At the PBE level, PtAuSn₈ (space group C222, no. 21) (+1.2% (010) biaxial strain) shows an E_strained − E_unstrained of 1.939 meV per atom and a direction-averaged in-plane stress σ_ip (positive for tension) of 1.153 GPa. According to HSE06, In5YN6 (space group P31m) has a computed band gap E_g of 1.43 eV. At the PBEsol level, HfIr2TiO8 (space group Pm) (at 8 GPa) shows a N(E) within ~0.4 eV of E_F of 0.307 states/eV per atom. According to PBE, Cu₃Al (space group P4/mmm, no. 123) (-1.5% strain applied along the [001] axis) has a lowest zone-center optical phonon frequency (negative if imaginary) of 150.6 cm⁻¹. At the MACE-MPA-0 (machine-learned potential) level, KLaZr₂O₆ (space group I4̄2m, no. 121) (remark: without LO-TO splitting) shows a highest-frequency Γ mode without LO–TO splitting of 724 cm⁻¹. At the PBE level, Mn2Fe2PdNi3 (space group Pmmm) shows a N(E) within ~0.2 eV of E_F of 1.072 states/eV per atom, a spin polarisation of the electronic states near the Fermi level of -51.79 % and a maximum atom-resolved spin moment of 3.377 Bohr magnetons. According to PBEsol, HgZnPt₂F₁₂ (space group P1̄, no. 2) has an electron band mass of 2.73 m_e. According to PBEsol, dihafnium nitride (Hf₂N) (space group P4₂/mnm, no. 136) (at 8 GPa) has a mean atomic volume of 14.5 Å³ per atom. According to MACE-MPA-0 (machine-learned potential), CoPdNiSi₆ (space group P3m1, no. 156) has a lowest zone-center optical phonon frequency (negative if imaginary) of 50.75 cm⁻¹. At the PBE level, tantalum diarsenide (TaAs₂) (space group P6₂22, no. 180) shows a lowest zone-center optical phonon frequency (negative if imaginary) of 59.93 cm⁻¹. At the PET-OMat-S (machine-learned potential) level, MgZn₅Bi₄ (space group P4̄2m, no. 111) shows a ΔH_f of 0.20 eV per atom. According to SevenNet-l3i5 (machine-learned potential), Pb₃Sn₂O₇ (space group I4/mmm, no. 139) (at 5 GPa) has a mean atomic volume of 14.4 Å³ per atom. According to PBE, Cd₂HgS₂Se (space group P3m1, no. 156) has a mean atomic volume of 27.6 Å³ per atom. At the r²SCAN level, TaNbO4 (space group Pmmm) (-0.5% uniaxial strain along [010]) shows a N(E) within ~0.4 eV of E_F of 0.394 states/eV per atom, an E_strained − E_unstrained of 0.552 meV per atom and a uniaxial stress (+ tensile, − compressive) of -2.413 GPa. At the EAM (force field) level, dhcp aluminium (space group P6₃/mmc, no. 194) (+1% (0001) biaxial strain) shows an E_strained − E_unstrained of 1.044 meV per atom and a direction-averaged in-plane stress σ_ip (positive for tension) of 1.023 GPa. According to PBE+D3, indium(II) selenide (InSe) (space group R3m, no. 160) (+1.5% (0001) biaxial strain) has an E_strained − E_unstrained of 2.845 meV per atom and a direction-averaged in-plane stress σ_ip (positive for tension) of 1.005 GPa.